According to GGA-PBEsol, As1 Ga3 N1 Sb1 (010) in Imm2 (9.8 Å film) has a work function Φ of 3.94 eV. According to r²SCAN, In1 La2 (001) in Pnma (4.9 Å film) has a work function Φ of 3.14 eV. According to r²SCAN, the (110) surface of HfTa4Ir5 in P4/mmm (6.1 Å film) has a work function Φ of 4.51 eV. At the r²SCAN level, the (010) surface of MgAg5Ga6 in C2/m (4.4 Å film) shows a work function Φ of 4.62 eV.